formula, system, theory, remark, result
Se + Nb system (two neutral atoms in free space), "lowest electronic state found, head-on collision, vs. center-of-mass energy", scalar-relativistic CCSD(T), "not checked against measurements; less sure, as one determinant describes the pair poorly", distance of closest approach at 100 eV 1.124 Å
an isolated pair of neutral Co and Tl atoms, "lowest electronic state found, head-on collision, by centre-of-mass energy", scalar-relativistic r2SCAN, not checked against measurements, distance of closest approach at 300 eV 0.891 Å; distance of closest approach at 1000 eV 0.661 Å; distance of closest approach at 3000 eV 0.4838 Å
K + Tl system (two neutral atoms in free space), "lowest electronic state found, head-on collision, vs. center-of-mass energy", scalar-relativistic ωB97M-V, not checked against measurements, distance of closest approach at 300 eV 0.880 Å; distance of closest approach at 1000 eV 0.637 Å; distance of closest approach at 3000 eV 0.4466 Å
Na + K system (two neutral atoms in free space), "lowest electronic state found, head-on collision, vs. center-of-mass energy", scalar-relativistic PBE0, not checked against measurements, distance of closest approach at 1000 eV 0.401 Å; distance of closest approach at 3000 eV 0.2427 Å